{"compound": "zinc sulfide (ZnS)", "space_group": "F-43m", "system": "3-layer microtwin on (111), both interfaces combined", "method": "HSE06 on r2SCAN geometries", "remark": "not checked against measurements", "fault energy per unit area [mJ/m²]": 5.0}
{"compound": "dissociation of adsorbed TiNI into adsorbed TiN and I on N/Ti-terminated TiN(100)", "method": "harmonic transition-state theory on RPBE//rev-vdW-DF2", "remark": "no saddle was found on the path", "200 °C forward rate constant, log10(k/s⁻¹)": 1.1, "300 °C forward rate constant, log10(k/s⁻¹)": 3.3, "400 °C forward rate constant, log10(k/s⁻¹)": 4.8, "log10 of the site-normalized backward rate constant in s⁻¹ at unit coverages, 300 °C": 11.9}
{"compound": "reaction Si(CH3)2(N(C(CH3)(NCH3))(CH3))* → Si(CH3)(N(C(CH3)(NCH3))(CH3))* + CH3* on Ir(111)", "method": "optB88-vdW//rev-vdW-DF2", "remark": "the same calculation in rev-vdW-DF2 missed its lab check; only an estimate, as no saddle converged", "activation barrier relative to the adsorbed reactant [eV]": 0.56}
{"compound": "the gas-phase reaction MoCl5 + SiF(OSiH3)3 → MoCl4F + SiCl(OSiH3)3", "system": "second reactant: a molecular model of a fluoride; surface modeled: silica", "method": "transition-state theory with Eckart tunneling on PW6B95-D3(BJ)//ωB97X-D3(BJ)", "remark": "not checked against measurements", "base-10 logarithm of the limiting high-pressure rate constant k∞ in cm³ molecule⁻¹ s⁻¹ at 100 °C": -27.7, "base-10 logarithm of the limiting high-pressure rate constant k∞ in cm³ molecule⁻¹ s⁻¹ at 200 °C": -25.3, "base-10 logarithm of the limiting high-pressure rate constant k∞ in cm³ molecule⁻¹ s⁻¹ at 300 °C": -23.8, "base-10 logarithm of the limiting high-pressure rate constant k∞ in cm³ molecule⁻¹ s⁻¹ at 400 °C": -22.6}
{"compound": "non-crystalline InGaZnO4 formed by cooling at 270 kelvin per picosecond", "system": "Ga atom (bonded to 5 O; 3.51 Å from the defect) at an O vacancy holding one H (charge -1; as H on metal; the missing O was bonded to 1 In and 3 Zn; nearest metals In at 1.6 Å, In at 1.8 Å, Zn at 2.0 Å, Zn at 3.6 Å and In at 3.9 Å)", "method": "LAK on r2SCAN geometries", "remark": "such values missed their lab check; a learned potential made the glass; metals trap two of the electrons, and in HSE06 such forms are almost never as stable as charge +1; includes a lasting rearrangement of the glass", "C_Q (e²qQ/h) of ⁷¹Ga [MHz]": -17.5}
{"compound": "reaction Cu(dmap)2* → Cu(CH3N(CH3)CH2C(CH3)O)(dmap)* + H* on Al-terminated θ-CuAl2(001) precovered with 5.5 CH3 per nm²", "system": "1.83 nm² cell, dmap: 1-dimethylamino-2-propoxide", "method": "harmonic transition-state theory on rev-vdW-DF2", "remark": "this method missed its lab check on clean surfaces' barriers; the surface itself rearranges; the layer rearranges into a higher form than its reference, and a lower one may exist; may be too fast, as any rise to the separated fragments isn't counted", "200 °C forward rate constant, log10(k/s⁻¹)": -5.3, "300 °C forward rate constant, log10(k/s⁻¹)": -2.0, "400 °C forward rate constant, log10(k/s⁻¹)": 0.3, "log10(reaction probability per collision from the gas) at 300 °C, site blocking by the layer ignored": 0.0}
{"compound": "gas-phase dissociative ionization e⁻ + Zn(allyl)Cl → ZnCl⁺ + allyl + 2 e⁻", "method": "r2SCAN-D4//ωB97X-D3(BJ)", "remark": "not checked against measurements", "0 K thermochemical threshold energy [eV]": 11.37}
{"compound": "Ru(0001)-(2×2) with 0.25 ML of O in hcp sites", "system": "O atom (bonded to C and Hf, and to Ru of the surface; one of 2 alike) of intact adsorbed Hf(OMe)4, adsorbed at an areal density of 0.99/nm²", "method": "RPBE ΔSCF on r2SCAN+rVV10 geometries", "remark": "not checked against measurements", "core-level O 1s binding-energy shift (relative to O bonded to C and Hf in gaseous Hf(OMe)4, after adding the adsorbate-free surface's work function) [eV]": -0.86}
{"compound": "α-alumina", "space_group": "R-3c", "system": "Si_Al-V_O complex, charge -2, spin 1/2, about C1 symmetry, nucleus: O with 3 Al at 1.76 to 1.83 Å, 2.74 Å from the atom with the most spin", "method": "r2SCAN on HSE06 geometries", "electric quadrupole interaction constant eQV_zz/h of O-17 [MHz]": 2.96, "Voronoi spin population of the atom [electrons]": 0.067}
{"compound": "gaseous SiH2I2", "system": "name: diiodosilane", "method": "ωB97X-D3(BJ)", "zero-point vibrational energy (ZPVE) [eV]": 0.521, "harmonic wavenumber of the lowest-frequency vibration [cm⁻¹]": 86, "largest harmonic wavenumber [cm⁻¹]": 2301}
{"compound": "aqueous ligand substitution [TeCl2(OH)2(H2O)] + H⁺ + Cl⁻ → [TeCl3(OH)(H2O)] + H2O", "method": "ωB97M-V/C-PCM//B3LYP-D4 with no outer waters and a literature proton hydration energy", "remark": "not checked against measurements, and ωB97M-V/SMD's mean absolute error on binding constants is 8.1 log units", "log10(Keq) at T = 25 °C": -3.5}
{"compound": "Si(100)-(2×1):F with one F on each dimer atom", "system": "etch step (*Si)2(*SiF)Si• + F2(g) → (*Si)2(*SiF)SiF + F(g) (the dangling bond taking F from F2), periodic surface cell, 1.18 nm² in area", "method": "r2SCAN+rVV10", "remark": "other bonds change too", "ΔZPE of reaction (separated reactants → separated products) [eV]": 0.01}
{"compound": "CrF⁻ + O dissociation channel of isolated CrOF⁻", "method": "ωB97M-V//ωB97X-D3(BJ)", "remark": "not checked against measurements; unsure, as CCSD(T) disagrees", "energy change on dissociation at 0 K [eV]": 5.51}
{"compound": "electron-impact fragmentation of O2CH gas into the cation HCO⁺ and the atomic anion O⁻", "system": "parent molecule: the neutral radical of the formato ligand", "method": "CCSD(T)//ωB97X-D3(BJ)", "remark": "not checked against measurements", "0 K thermochemical threshold energy [eV]": 10.85}
{"compound": "Al(100) + 25.1 O/nm² (adsorbed on the bare surface)", "system": "periodic surface cell, 1.27 nm² in area", "method": "r2SCAN+rVV10", "remark": "a rebuilt layer, which a real surface needn't reach; this method missed its lab check on level shifts", "Φ [eV]": 3.33, "work-function difference, modified minus unmodified surface [eV]": -1.09}
{"compound": "gas-phase reaction InMe2(NCO) → InMe2 + NCO", "method": "r2SCAN-D4//PBE0-D3(BJ)", "remark": "not checked against measurements", "bond dissociation enthalpy at 298 K [kJ mol⁻¹]": 390.1}
{"compound": "TS2 for Si–Ge bond cleavage in SiH2(OH)-GeH3 (SiGe cluster model) by aqueous OH⁻", "system": "3 further explicit waters, etchant at 1 mol/L, associative path; at this point: Si-Ge breaks", "method": "ωB97M-V/SMD//B3LYP-D4", "Wiberg bond index (WBI) for the Si-Ge bond to the departing group": 0.40, "intrinsic atomic orbital partial charge on the central silicon atom [e]": 1.23, "IAO charge q(Ge) of the leaving atom [e]": -0.26}
{"compound": "β-phase Si3N4(0001) with mixed surface termination, 6.0 NH2 plus 6.0 NH per nm²", "system": "etch step (*N)2SiF2 + FNO(g) → (*N)SiF3 + *N(NO) (FNO breaking the Si-N back bond; once the site has reacted with 1 HF; the site also has a dative bond to *NH2), periodic surface cell, 1.50 nm² in area", "method": "transition-state theory on r2SCAN+rVV10", "remark": "this method missed its lab check on barriers; a lower path may exist", "log10 r (r in s⁻¹ per free site) from the gas phase at 1 Torr, 25 °C": -0.8, "log10 r (r in s⁻¹ per free site) from the gas phase at 1 Torr, 250 °C": -0.5, "log10 r (r in s⁻¹ per free site) from the gas phase at 1 Torr, 600 °C": -0.2, "log10 k (k in s⁻¹) at 25 °C, starting from the adsorbed state": 2.7, "log10 k (k in s⁻¹) at 250 °C, starting from the adsorbed state": 6.0, "log10 k (k in s⁻¹) at 600 °C, starting from the adsorbed state": 7.7}
{"compound": "6-atom Au nucleus on a Cu(100) substrate", "system": "no chemical reaction with the support", "method": "r2SCAN+rVV10", "remark": "this method missed its lab check; a larger cell may hold a lower, longer shape", "energy of the heaped or upright form less the flat-lying form [eV]": 0.93}
{"compound": "Cu-doped Σ13 (431)[-111] symmetric tilt grain boundary in bcc Mo", "system": "1 solute atom per 1.01 nm²", "method": "r2SCAN", "remark": "not checked against measurements", "segregation energy to the free surface, referenced to a substitutional solute in bulk Mo, most favourable site on either fracture surface (negative favours segregation) [eV]": -1.31}
{"compound": "the aqueous cleavage of the Si-O bond of Si(OH)2F-OSi(OH)3 (a cluster model of SiO2) by acetic acid", "system": "3 further explicit waters, etchant at 1 mol/L, associative path", "method": "B3LYP-D4/C-PCM", "remark": "this method missed its lab check", "Gibbs free energy rise ΔG (25 °C, between the two barrier-defining points of ωB97M-V) [kJ mol⁻¹]": 71.6}
{"compound": "hafnium tritelluride (HfTe3)", "space_group": "P21/m", "system": "r2SCAN-relaxed structure, b < a < c", "method": "HSE06 + Boltzmann transport with a constant relaxation time", "remark": "the same calculation in r2SCAN missed its lab check on Hall coefficients for a constant mean free path; without dispersion, so weakly bound layers or chains may lie too far apart; so anisotropic that a polycrystal's value can lie far from the mean; numerically unsure, as it hardly conducts in one direction", "directional mean of the ordinary Hall coefficient for ωcτ ≪ 1 at 295 K (RH < 0 for electrons) [×10⁻¹⁰ m³/C]": -15.6}
{"compound": "wurtzite beryllium oxide", "space_group": "P63mc", "system": "point defect Ru_Be", "method": "HSE06", "remark": "less sure for a partly filled d or f shell; a charge may not be stable; the carriers may be the host's own; the host's gap may be too narrow", "(+3/+2) defect level above the top of the valence band [eV]": 0.22, "(+3/+2) defect level below the bottom of the conduction band [eV]": 9.35}
{"compound": "additional Cu atom in phosphosilicate glass (PSG) containing one P atom for every eight Si atoms", "system": "total charge +1, EF halfway between the band edges, sample mean over cells with the metal at each cell's lowest-energy site", "method": "r2SCAN+rVV10 on r2SCAN geometries", "remark": "not checked against measurements; the glass is a bond-switching model", "solution energy referenced to bulk Cu [eV]": 1.47, "dissolution energy with respect to a free Cu atom [eV]": -2.66}
{"compound": "gaseous SiH2(OSiH3)", "system": "name: dihydrido(siloxo)silicon", "method": "ωB97M-V//ωB97X-D3(BJ)", "E(cation, optimized) − E(cation, neutral geometry) [eV]": -1.23, "anion energy change on optimisation from the neutral molecule's geometry [eV]": -0.75}
{"compound": "interstitial H near the interface of monoclinic HfO2(001) on amorphous SiO2", "system": "4.4 Å into the amorphous SiO2 from interface 2, bonded to 1 O at charge +1, bonded to 1 Si at charge -1", "method": "r2SCAN", "remark": "one site in one model; its depth differs with its charge; the same calculation in HSE06 missed its lab check", "disproportionation energy U_eff for 2 D^q → D^(q+1) + D^(q−1), q = 0 [eV]": -1.96}
{"compound": "non-crystalline HfO2 with 6.7 surface OH groups per square nanometer", "system": "reaction [C6H6N]* + Ru(tmm)(CO)3 → [C6H6N]Ru(tmm)(CO)2* + CO (Ru(tmm)(CO)3 = tricarbonyl(trimethylenemethane)ruthenium) at a full inhibitor layer of aniline (bound by aniline + OH* → C6H6N* + H2O; 4.2 per nm²), 1.19 nm² of surface per supercell", "method": "HSE06-D3(BJ)//r2SCAN+rVV10", "remark": "not checked against measurements; from a constrained structure, not a true saddle; one patch of a glass that a learned potential made", "ETS relative to the separated reactants [eV]": 4.06, "transition-state energy relative to the adsorbed state [eV]": 4.60}
{"compound": "the aqueous cleavage of the Si-O bond of Si(OH)F2-OH by acid hydrolysis with H3O⁺", "system": "3 further explicit waters, etchant at 1 mol/L, associative path", "method": "ωB97M-V/SMD//B3LYP-D4", "remark": "this method missed its lab check; in ωB97M-V/SMD it lies below a neighboring minimum, so is no barrier from that side; probably too high, as the hydronium must stay beside the bond", "ΔG of TS2 vs. separated reactants (H transfer, 25 °C) [kJ mol⁻¹]": 53.5, "Gibbs free energy of TS3 (H transfer) relative to the separated reactants at 25 °C [kJ mol⁻¹]": 53.9}
{"compound": "gaseous InMeI2", "system": "name: diiodo(methyl)indium", "method": "ωB97M-V//ωB97X-D3(BJ)", "remark": "not checked against measurements; probably a little low, as the bonds to iodine come out too short", "EA_v [eV]": 0.33, "VDE (anion) [eV]": 2.59}
{"compound": "reaction in which H2O2 oxidizes the Si-Si bond of the silicon model cluster SiH2(OH)-SiH2OH in water", "system": "multistep oxidation in 1 M etchant with 3 extra explicit solvent waters", "method": "ωB97M-V/SMD//B3LYP-D4", "remark": "this method missed its lab check", "Δ‡G at 25 °C (greatest increase from the reactants or any preceding local minimum) [kJ mol⁻¹]": 88.5, "log10(k_Eyring/s⁻¹) per bond at 25 °C with 1 mol/L etchant": -2.7, "decimal logarithm of the second-order Eyring rate coefficient per bond in dm³ mol⁻¹ s⁻¹ at 25 °C and infinite dilution": -2.7}
{"compound": "MgF2(110)", "system": "reaction Mg* + 2 F* + H2(g) → Mg vacancy + MgHF(g) + HF(g) at a top Mg atom (originally bonded to 5 F), 1.58 nm² cell", "method": "r2SCAN+rVV10", "remark": "this method missed its lab check on which materials etch", "ΔE_overall per atom removed [eV]": 7.88}
{"compound": "vacancy-compensated Sc-doped Hf0.5Zr0.5O2 (monoclinic, P21/c) with 18.8% Sc on cation sites and 4.69% vacancies on O sites", "system": "relaxed lattice parameters and positions (zero stress), one Hf13Zr13Sc6O61 SQS, no configurational averaging", "method": "HSE06", "mean static dielectric constant at fixed strain": 17.3, "smallest principal component of the clamped static dielectric tensor": 15.4, "intermediate principal component of the static permittivity tensor (clamped)": 17.8, "highest principal static k value at fixed strain": 18.8}